Si dangling bond (backed by two Ge and one Si) with N in place of the Si near the interface of HfO2/SiO2 on Si0.75Ge0.25(001) strained to Si, 0.6 Å into the Si0.75Ge0.25 from interface 4, the lower (001) face of Si0.75Ge0.25 against SiO2 | HISS (remark: one site in one model; not checked against measurements) | passivation reaction energy (negative if exothermic) exchanging atoms with N2 molecules and Si (Fermi level at mid-gap of Si0.75Ge0.25): -0.36 eV
C vacancy with 4 N in place of 4 Si beside it near the interface of SiO2 on the polar faces of 4H-SiC, 3.8 Å into the 4H-SiC from interface 1, the Si face, (0001), of 4H-SiC against SiO2 | HISS (remark: one site in one model; includes a wider rearrangement of the stack; not checked against measurements) | passivation reaction energy (negative if exothermic) exchanging atoms with N2 molecules and Si (Fermi level at mid-gap of 4H-SiC): 7.99 eV
N substituting for the Si atom at a dangling-bond site (three Si back bonds) near the Al2O3/Si(001) interface, 0.9 Å into the Si from interface 1, the upper (001) face of Si against Al2O3 | hybrid DFT (HSE06) (remark: one site in one model; not checked against measurements) | passivation reaction energy (negative if exothermic) exchanging atoms with N2 molecules and Si (Fermi level at mid-gap of Si): -1.38 eV
Si dangling bond (backed by three Si) with N in place of the Si near the interface of nitrided SiO2 on Si(001), 1.4 Å into the Si from interface 1 | hybrid DFT (HSE06) (remark: one site in one model; not checked against measurements) | passivation reaction energy (negative if exothermic) exchanging atoms with N2 molecules and Si (Fermi level at mid-gap of Si): -0.79 eV